Computed values

## cubic scandium gallium nitride Sc6Ga2N in Fm-3m, #225, +0.5% (001) biaxial strain
PBEsol results
resistivity at 300 K: 51.7 μΩ cm

## SrInZn2Ga in Imm2
PBEsol results
resistivity at 300 K: 14.3 μΩ cm

## orthorhombic tantalum tungsten boride TaWB in Cmcm, #63
PBEsol results
resistivity at 300 K: 12.8 μΩ cm

## tetragonal zirconium nitride Zr2N in P4_2/mnm, #136
PBEsol results
resistivity at 300 K: 22.6 μΩ cm